| Crystal | Symmetry | System | Theory | Remark | Result |
|---|---|---|---|---|---|
| Ba3SrNb2O9 | P-3m1 | chromium replacing niobium, 1 in 4 | r²SCAN | - | total spin moment ms of the cell 1 Bohr magnetons; maximum atom-resolved spin moment 1.059 Bohr magnetons |
| InGaAl4P6 | P3m1 | neutral missing phosphorus atom (site 4 of 6), 48-atom cell | BEEF-vdW | doubtful: the moment doesn't fit the electron count, so bands are partly filled on this k-mesh | total spin moment ms of the cell 0.778 Bohr magnetons; maximum atom-resolved spin moment 0.047 Bohr magnetons |
| Na2CdTiO4 | I-4 | Pb substituting for Na (site 2 of 2), 25% Pb | r²SCAN | - | total spin moment ms of the cell 1 Bohr magnetons; maximum atom-resolved spin moment 0.129 Bohr magnetons |
| CsRbHgTe | F-43m | neutral missing rubidium atom, 32-atom cell | r²SCAN | - | total spin moment ms of the cell 1 Bohr magnetons; maximum atom-resolved spin moment 0.201 Bohr magnetons |
| ScAl5N6 | P31m | neutral missing aluminum atom (site 2 of 2), 36-atom cell | r²SCAN | - | total spin moment ms of the cell 3 Bohr magnetons; maximum atom-resolved spin moment 0.582 Bohr magnetons |
| RbLiCrO4 | P31c | neutral missing rubidium atom, 42-atom cell | r²SCAN | - | total spin moment ms of the cell 1 Bohr magnetons; maximum atom-resolved spin moment 0.080 Bohr magnetons |
| Cs2SeS2 | Cmc21 | neutral missing cesium atom (site 1 of 2), 40-atom cell | r²SCAN | - | total spin moment ms of the cell 1 Bohr magnetons; maximum atom-resolved spin moment 0.097 Bohr magnetons |
| Sr2AlNbO6 | Fm-3m | Zn substituting for Al, 1 in 4 | r²SCAN | doubtful | total spin moment ms of the cell 1 Bohr magnetons |
| Cs2Cu3SnF12 | R-3m | neutral missing cesium atom, 36-atom cell | rMS-RPBEl | not the ground state; doubtful: the moment doesn't fit the electron count, so bands are partly filled on this k-mesh | total spin moment ms of the cell 6.556 Bohr magnetons; maximum atom-resolved spin moment 0.842 Bohr magnetons |
| CsCl-type MnPd | - | rhenium replacing manganese, 1 in 16 | optB88-vdW | doubtful | total spin moment ms of the cell 1.457 Bohr magnetons |
| SrAgCrSe3 | P21/m | bromine replacing selenium (next to 3 Ag and 1 Cr), 16.7% Br | HSE12s | - | total spin moment ms of the cell 7 Bohr magnetons; maximum atom-resolved spin moment 3.749 Bohr magnetons |
| ordered In0.5Al0.5Sb | R3m | germanium replacing aluminum (site 2 of 2), 1 in 8 | DD-r2SCANH | doubtful | total spin moment ms of the cell 0.251 Bohr magnetons; maximum atom-resolved spin moment 0.032 Bohr magnetons |